When the reaction MoO2Cl2 → MoO2Cl* + Cl* at a full inhibitor layer of (dimethylamino)trimethylsilane (bound by SiMe3(NMe2) → SiC5H14N* + ½ H2; 1.9 per nm²), less one molecule per cell, on Ir (111), bare (slab cell with a surface area of 1.59 nm²) is calculated with r2SCAN+rVV10, the reacting Mo···Cl separation at the transition state is 3.58 Å, the reacting Mo···Ir separation at the transition state is 2.44 Å and the reacting Cl···Ir separation at the transition state is 2.37 Å.